Within HISS, interstitial carbon near the interfaces of SiO2 on the polar basal faces of 4H-SiC (6.1 Å into the 4H-SiC from interface 2, the C face, (000-1), of 4H-SiC against SiO2, bonded to 1 C + 2 Si at charge +2, bonded to 4 Si at charge -2) (remark: one site in one model; the same calculation in HSE06 missed its lab check) is found to have an E_t − E_v (+1/0), 4H-SiC of 1.70 eV.